formula & symmetry & case & theory & electron work function [eV] \\
\hline
Sr2CuZnO2Se2 & P3m1 & (0001) surface, ending in Se over Zn & DFT (r2SCAN) & 7.00 \\
Fe6Ge5 & C2/m & (110) face, top layer a half layer of FeGe, then 2 Ge & DFT (r2SCAN) & 4.60 \\